Simulation summary

compound & case & functional & remark & result \\
\hline
bare amorphous HfO2 surface & inhibitor layer of butanethiol (bound by BuSH → C4H9S* + H*), supercell area of 1.19 nm² & ωB97M-V//r2SCAN+rVV10 & r2SCAN+rVV10 missed its lab check on layers' densities and losses; one more molecule would fit; one patch of a glass that a learned potential made & saturation uptake per unit area, until sites run out or further molecules gain over 0.5 eV less than the first 1.7 molecules per nm² \\
amorphous SiO2 with 4.1 OH per nm² & inhibitor layer of hexanethiol (bound by HexSH + OH* → C6H13S* + H2O), 1.45 nm² cell & ωB97M-V//r2SCAN+rVV10 & r2SCAN+rVV10 missed its lab check on layers' densities and losses; one patch of a glass that a learned potential made; the full layer is unfavourable at 200 °C and 100 Pa; the slab has a lower form; this layer may not form & saturation uptake per unit area, until sites run out or further molecules gain over 0.7 eV less than the first 3.4 molecules per nm² \\
amorphous Al2O3 with 7.2 OH per nm² & inhibitor layer of trimethylamine (bound by NMe3 → NMe3*), 1.11 nm² cell & optB88-vdW//r2SCAN+rVV10 & r2SCAN+rVV10 missed its lab check on layers' densities and losses; another form might fill its gaps; one patch of a glass that a learned potential made; the slab has a lower form; this layer may not form & saturation uptake per unit area, until sites run out or further molecules gain over 0.5 eV less than the first 0.9 molecules per nm² \\
bare TiN(100) & inhibitor layer of dichlorodimethylsilane (bound by SiMe2Cl2 → SiC2H6Cl* + Cl*), 1.78 nm² cell & rev-vdW-DF2//r2SCAN+rVV10 & r2SCAN+rVV10 missed its lab check on layers' densities and losses; its electronic state is in doubt & saturation uptake per unit area, until sites run out or further molecules gain over 0.5 eV less than the first 1.7 molecules per nm² \\
Ru (0001), bare & inhibitor layer of trimethylamine (bound by NMe3 → C3H8N* + ½ H2), supercell area of 1.57 nm² & rev-vdW-DF2//r2SCAN+rVV10 & r2SCAN+rVV10 missed its lab check on layers' densities and losses & saturation uptake per unit area, until sites run out or further molecules gain over 1.1 eV less than the first 3.2 molecules per nm² \\
Si(100)-(2×1), with one H on each dimer atom & inhibitor layer of aniline (bound by aniline → C6H6N* + H*, opening a bond of the surface), 1.18 nm² cell & ωB97M-V//r2SCAN+rVV10 & r2SCAN+rVV10 missed its lab check on layers' densities and losses; this layer may not form & saturation uptake per unit area, until sites run out or further molecules gain over 0.5 eV less than the first 3.4 molecules per nm² \\
Mo (110), bare & inhibitor layer of aniline (bound by aniline → C6H6N* + ½ H2), supercell area of 1.54 nm² & RPBE//r2SCAN+rVV10 & r2SCAN+rVV10 missed its lab check on layers' densities and losses & saturation uptake per unit area, until sites run out or further molecules gain over 2.0 eV less than the first 3.3 molecules per nm² \\
Cu (111), bare & inhibitor layer of 1,3-diisopropylimidazol-2-ylidene (bound by IiPr → IiPr*), supercell area of 1.48 nm² & rev-vdW-DF2//r2SCAN+rVV10 & r2SCAN+rVV10 missed its lab check on layers' densities and losses & saturation uptake per unit area, until sites run out or further molecules gain over 0.5 eV less than the first 1.3 molecules per nm² \\
amorphous MoO3 with 4.1 OH per nm² (a model of molybdenum's native oxide) & inhibitor layer of 3-hexyne (bound by hexyne + H* → C6H11*), 1.46 nm² cell & optB88-vdW//r2SCAN+rVV10 & r2SCAN+rVV10 missed its lab check on layers' densities and losses; one patch of a glass that a learned potential made & saturation uptake per unit area, until sites run out or further molecules gain over 0.6 eV less than the first 2.7 molecules per nm² \\
W (110), bare & inhibitor layer of butanethiol (bound by BuSH → C4H9* + S* + ½ H2), supercell area of 1.48 nm² & RPBE//r2SCAN+rVV10 & r2SCAN+rVV10 missed its lab check on layers' densities and losses; the first product reacted further; this form may be reached only by further steps & saturation uptake per unit area, until sites run out or further molecules gain over 1.5 eV less than the first 2.7 molecules per nm² \\
clean (001) surface of C54-type TiSi2 & inhibitor layer of bis(dimethylamino)dimethylsilane (bound by SiMe2(NMe2)2 → SiC4H12N* + C2H6N*), supercell area of 1.57 nm² & rev-vdW-DF2//r2SCAN+rVV10 & r2SCAN+rVV10 missed its lab check on layers' densities and losses; the slab has a lower form & saturation uptake per unit area, until sites run out or further molecules gain over 0.6 eV less than the first 1.3 molecules per nm² \\
amorphous Si3N4 with 4.3 NH2 and 4.3 NH per nm² & inhibitor layer of butanoic acid (bound by nPrCOOH + NH2* → C4H7O2* + NH3), 1.16 nm² cell & optB88-vdW//r2SCAN+rVV10 & r2SCAN+rVV10 missed its lab check on layers' densities and losses; one patch of a glass that a learned potential made; the slab has a lower form & saturation uptake per unit area, until sites run out or further molecules gain over 0.6 eV less than the first 4.3 molecules per nm² \\
Cu2O(100) with 5.6 bridging OH per nm² (a model of copper's native oxide) & inhibitor layer of butanethiol (bound by BuSH + OH* → C4H9S* + H2O), 1.43 nm² cell & rev-vdW-DF2//r2SCAN+rVV10 & r2SCAN+rVV10 missed its lab check on layers' densities and losses & saturation uptake per unit area, until sites run out or further molecules gain over 0.5 eV less than the first 5.6 molecules per nm² \\